We ran r²SCAN+SOC on the (110) facet of Au4Si [C2221] (14.0 Å thick layer) (remark: doubtful) and found that its density of states N(E) averaged over approximately EF ± 0.2 eV is 0.172 states/eV per atom.
When Nb18AlB35 [R3m] is calculated with GGA-PBEsol, the density of states N(E) averaged over approximately EF ± 0.4 eV is 0.337 states/eV per atom.
When a Mn atom occupying a vanadium lattice site (site 1 of 3) in V3Cr4 [R3m] (1 in every 12 substituted) is calculated with GGA-PBEsol, the density of states N(E) averaged over approximately EF ± 0.4 eV is 0.732 states/eV per atom.
We ran r²SCAN on an Au atom occupying a Ni lattice site (3-fold site) in SrNi12B6 [R-3m] (with 4.17% gold) and found that its density of states N(E) averaged over approximately EF ± 0.4 eV is 0.476 states/eV per atom.
When a neutral Si vacancy (6-fold site) in Sc3Si5 [P31m] (24-site supercell, μ_Sc at the Sc-rich limit) is calculated with GGA-PBEsol, the formation enthalpy is -0.1 eV.
When Ni3Cu3S8 [R-3m] is calculated with PBEsol+DMFT, the largest persistent d-electron local moment in the paramagnet is 0.159 μB and the highest instantaneous on-site magnetic moment of the d electrons is 1.138 μB.
When the (110) facet of VCo2Ga [Fm-3m] (6.0 Å thick layer) is calculated with r²SCAN (remark: doubtful), the vacuum work function is 4.7 eV.
When the (010) facet of CsAgSe4 [P212121] (8.9 Å thick layer) is calculated with GGA-PBEsol, the mean nearest-neighbor separation is 2.596 Å and the film thickness (nucleus to nucleus) is 7.339 Å.
We ran GGA-PBEsol on RhTaO4 [P2/c] and found that its average volume per atom is 11 Å^3/atom.
We ran r²SCAN+D3(BJ) on neutral Ga on the In site (site 1 of 4) in In2GaPAs2 [P3m1] (48-atom simulation cell) and found that its computed largest eigenvalue gap in the neighborhood of the Fermi level is 0.225 eV and its computed energy of the lowest unoccupied state relative to the highest occupied state is 0.225 eV.
When the (100) surface of BaMg2O3 [Immm] (8.9 Å film) is calculated with HSE, the IP is 5.1 eV.
We ran MS-PBEl on the (110) surface of NbRh2Al3 [P4/mmm] (4.2 Å film) (remark: doubtful: the k-mesh, or the interpolation on it, may be too coarse) and found that its vacuum work function is 4.4 eV.
We ran r²SCAN on YZrAs [I4/mmm] and found that its density of states N(E) averaged over approximately EF ± 0.2 eV is 0.828 states/eV per atom.
When the (001) facet of ordered Sn0.5Ge0.5O2 [C2/m] (22.3 Å thick layer) is calculated with HSE, the conduction band minimum below the vacuum level is 5.4 eV.
We ran GGA-PBEsol on a neutral Sb vacancy in InNiSb [F-43m] (24-atom simulation cell) and found that its density of states N(E) averaged over approximately EF ± 0.4 eV is 0.414 states/eV per atom.
When a Pb atom occupying an Al lattice site (4-fold site) in Sr2Pt4Al3Si [C222] (1 in every 9 substituted) is calculated with r²SCAN-L (remark: doubtful: it includes the strain energy of another functional's geometry), the substitutional energy is 1.6 eV.
We ran HSE on LaAlTe2 [Pm] and found that its computed largest eigenvalue gap in the neighborhood of the Fermi level is 0.677 eV and its computed energy of the lowest unoccupied state relative to the highest occupied state is 0.677 eV.
When Ag8Cu [P-31m] is calculated with DFT-LDA, the density of states N(E) averaged over approximately EF ± 0.2 eV is 0.244 states/eV per atom.
We ran HSE on the (010) facet of TlHfS2F [P21/m] (12.7 Å thick layer) and found that its surface formation energy is 0.4 J/m².
When the (010) facet of TiPtGe2 [Pmc21] (6.4 Å thick layer) is calculated with r²SCAN+rVV10, the vacuum work function is 4.8 eV.
We ran mBEEF on CuRuBr6 [C2/m] and found that its density of states N(E) averaged over approximately EF ± 0.2 eV is 0.535 states/eV per atom, its electron spin polarization in an energy window around EF is -2.40 % and its largest local magnetic moment (spin contribution) is 1.376 μB.
We ran r²SCAN on the (010) facet of BaSrCrO4 [P21/m] (5.8 Å thick layer) and found that its conduction band minimum below the vacuum level is 2.1 eV.
We ran GGA-PBEsol on the (100) facet of VRuAg2 [P4/nmm] (8.8 Å thick layer) and found that its surface formation energy is 2.0 J/m².
When BeHg3Te3S [R3m] is calculated with SevenNet-0 (machine-learned potential), the average volume per atom is 31 Å^3/atom.
When Fe6BGe2 [P-62m] is calculated with GGA-PBEsol, the a-axis lattice constant is 6.230 Å, the unit cell dimension c is 2.945 Å, the mass per unit volume is 8.239 g/cm3, the mean nearest-neighbor separation is 2.249 Å and the average bond length from Ge to its 9 closest atoms is 2.443 Å.
When the (11-20) facet of SrLaZn2Si2 [P-3m1] (8.4 Å thick layer) is calculated with GGA-PBEsol, the density of states N(E) averaged over approximately EF ± 0.2 eV is 0.552 states/eV per atom.
We ran HSE on the (100) facet of BaGaAl [P4/nmm] (4.4 Å thick layer) (remark: doubtful: it includes the strain energy of another functional's geometry) and found that its surface formation energy is 0.7 J/m².
When the (100) surface of CsHO [Pnma] (8.8 Å film) is calculated with HSE, the computed minimum direct band gap is 3.979 eV.
We ran r²SCAN on Zr substituting for Ta (site 2 of 3) in TiTa5C3 [R3] (1 in 20) and found that its density of states N(E) averaged over approximately EF ± 0.4 eV is 0.489 states/eV per atom.
When the (010) surface of SrAgBiSe3 [P21/m] (10.4 Å film) is calculated with rev-vdW-DF2, the computed energy band gap is 1.4 eV.
We ran HSE on an Au atom occupying a Cd lattice site (next to 2 S and 2 Se) in Cd3ZnS3Se [Amm2] (1 in every 12 substituted) and found that its substitutional energy is 2.4 eV.
We ran r²SCAN on fluorite AmO2 (remark: doubtful) and found that its density of states N(E) averaged over approximately EF ± 0.4 eV is 0.684 states/eV per atom and its electron spin polarization in an energy window around EF is 100 %.